Computed values

YS2 (space group C2/m)
functional: PET-OMat-S (machine-learned potential)
remark: without LO-TO splitting
highest zone-center phonon frequency: 487 cm⁻¹

BaVSn$_{2}$F$_{8}$ (space group P$\bar{1}$)
functional: PBEsol
remark: without LO-TO splitting
highest zone-center phonon frequency: 443 cm⁻¹

BiSbS$_{2}$I$_{2}$ (space group Pmn2$_{1}$)
functional: PET-OMat-S+D3(BJ) (machine-learned potential)
remark: without LO-TO splitting
highest zone-center phonon frequency: 310 cm⁻¹

Sc$_{4}$Bi$_{2}$O (space group I4/mmm)
functional: PBEsol
remark: without LO-TO splitting
highest zone-center phonon frequency: 474 cm⁻¹

Hf$_{5}$VRu$_{4}$ (space group P4/mmm)
functional: PBEsol
remark: not the ground state; doubtful; without LO-TO splitting
highest zone-center phonon frequency: 247 cm⁻¹

CsAcTe$_{2}$ (space group R$\bar{3}$m)
functional: PBEsol
remark: without LO-TO splitting
highest zone-center phonon frequency: 117 cm⁻¹

AgCuAl (space group P21/m)
functional: EAM (force field)
remark: without LO-TO splitting
highest zone-center phonon frequency: 263 cm⁻¹

ScZr2Ni2 (space group P4/mbm)
functional: PBEsol
remark: without LO-TO splitting
highest zone-center phonon frequency: 222 cm⁻¹

ScPtNiGa (space group P6$_{3}$mc)
functional: MACE-MPA-0 (machine-learned potential)
remark: without LO-TO splitting
highest zone-center phonon frequency: 219 cm⁻¹

Hf4RhPd (space group Cmmm)
functional: PBEsol
remark: without LO-TO splitting
highest zone-center phonon frequency: 175 cm⁻¹

NaBaAgSnSe$_{4}$ (space group I$\bar{4}$)
functional: PBEsol+D3(BJ)+SOC
remark: without LO-TO splitting
highest zone-center phonon frequency: 239 cm⁻¹

Al$_{4}$PAsSb$_{2}$ (space group P3m1)
functional: PBEsol
remark: without LO-TO splitting
highest zone-center phonon frequency: 412 cm⁻¹

HfTi$_{3}$As$_{2}$P$_{2}$ (space group P3m1)
functional: PET-MAD-S 1.6 (machine-learned potential)
remark: without LO-TO splitting
highest zone-center phonon frequency: 398 cm⁻¹

Mg$_{4}$Rh$_{5}$Ge (space group P4/mmm)
functional: PET-OMAD-S (machine-learned potential)
remark: without LO-TO splitting
highest zone-center phonon frequency: 331 cm⁻¹

Pd3Au3Ag (space group P63/m)
functional: EAM (force field)
remark: without LO-TO splitting
highest zone-center phonon frequency: 175 cm⁻¹

Co5Pd3 (space group R3m)
functional: MACE-MPA-0 (machine-learned potential)
remark: without LO-TO splitting
highest zone-center phonon frequency: 232 cm⁻¹

Pb4SnSe2Te3 (space group Imm2)
functional: PBEsol
remark: without LO-TO splitting
highest zone-center phonon frequency: 131 cm⁻¹

ZrCoSi (space group P4/nmm)
functional: MACE-MPA-0 (machine-learned potential)
remark: without LO-TO splitting
highest zone-center phonon frequency: 379 cm⁻¹

CoPtCuAl$_{5}$ (space group P4mm)
functional: MACE-MPA-0 (machine-learned potential)
remark: without LO-TO splitting
highest zone-center phonon frequency: 339 cm⁻¹

Zr2Ni2Ag (space group P4/mbm)
functional: EAM (force field)
remark: without LO-TO splitting
highest zone-center phonon frequency: 290 cm⁻¹

Ti$_{3}$CN$_{2}$ (space group P4/nmm)
functional: MACE-MPA-0 (machine-learned potential)
remark: without LO-TO splitting
highest zone-center phonon frequency: 642 cm⁻¹

Y$_{5}$PtAu$_{4}$ (space group P4/mmm)
functional: PBEsol
remark: without LO-TO splitting
highest zone-center phonon frequency: 187 cm⁻¹

IrPTe (space group Pca2$_{1}$)
functional: PBEsol
remark: without LO-TO splitting
highest zone-center phonon frequency: 399 cm⁻¹

WCr$_{5}$ (space group C2/m)
functional: PET-OMat-S (machine-learned potential)
remark: without LO-TO splitting
highest zone-center phonon frequency: 342 cm⁻¹

RhCo5Ni (space group R3m)
functional: PBEsol
remark: without LO-TO splitting
highest zone-center phonon frequency: 289 cm⁻¹

MgHg$_{2}$Te$_{3}$ (space group Cc)
functional: PET-OMat-S+D3(BJ) (machine-learned potential)
remark: without LO-TO splitting
highest zone-center phonon frequency: 260 cm⁻¹

FeCoNi (space group P4/mmm)
functional: MEAM (force field)
remark: without LO-TO splitting
highest zone-center phonon frequency: 286 cm⁻¹

ScZrSnC (space group P$\bar{6}$m2)
functional: PBEsol
remark: without LO-TO splitting
highest zone-center phonon frequency: 535 cm⁻¹

Hf$_{3}$Ti$_{2}$C$_{5}$ (space group Immm)
functional: MACE-MPA-0 (machine-learned potential)
remark: without LO-TO splitting
highest zone-center phonon frequency: 643 cm⁻¹

Zr$_{3}$GaN (space group Cmcm)
functional: PBEsol
remark: without LO-TO splitting
highest zone-center phonon frequency: 533 cm⁻¹

GaAl$_{2}$As$_{2}$Sb (space group Imm2)
functional: PET-OMat-S (machine-learned potential)
remark: without LO-TO splitting
highest zone-center phonon frequency: 338 cm⁻¹

PdNiSb (space group F$\bar{4}$3m)
functional: PBEsol
remark: without LO-TO splitting
highest zone-center phonon frequency: 246 cm⁻¹